DFT results

CoGaAl in P42/mmc was studied in DFT-PBEsol, where its density of states within about 0.2 eV of the Fermi level equals 0.506 states/eV per atom. rhombohedral Li7O6Ta in R3, no. 146 (ε_biax = -0.5% in the (10-10) plane) was studied in r2SCAN-L, where its calculated smallest direct gap equals 4.925 eV. Within DFT-PBEsol, orthorhombic CaSe3Sr2 in Cmcm, no. 63 (shear strain of +1.12% between the [001] and [010] directions) is found to have a hole mass (harmonic mean over directions) of 0.334 m_e, an energy relative to the unstrained cell of 0.271 meV/atom and a shear stress of 0.273 GPa. tetragonal cesium lead triiodide (CsPbI3) in P4/mbm, no. 127 was studied in WC (remark: doubtful: it includes the strain energy of another functional's geometry), where its energy relative to the Pnma structure equals 22.78 meV/atom.